otherwise clean Si(001)-2×1, strained by −3.0% in its plane, reaction SiH2Cl* → SiH2* + Cl* (decomposition of an adsorbed fragment; the group's Cl moves to a surface Si atom that is three or more bonds from its site, and its Si atom bonds to a surface Si atom that is two bonds from its site) at the two atoms of one dimer (Si-SiH2Cl and Si-Cl), 2.22 nm² cell by r2SCAN+rVV10 → zero-point correction to the activation barrier -0.01 eV
Si0.5Ge0.5(100)(2×1) with two H per dimer (one on each atom), etch step (*Si)SiF3 + HF(g) + H2O(g) → *SiH + H2O(g) + SiF4(g) (HF breaking the last Si-Si back bond, with H2O as the proton's relay; once the site has reacted with 2 HF), at the Si initially coordinated to three F (1.58, 1.59, 1.59 Å) and one Si (2.33 Å), cleavage of its 2.33 Å bond, 1.22 nm² surface cell by r2SCAN+rVV10 (remark: one random arrangement of the alloy; the saddle covers only a later part of the step) → zero-point contribution to the activation barrier measured from the adsorbed reactant -0.08 eV, ΔZPE (separated reactants → TS) 0.08 eV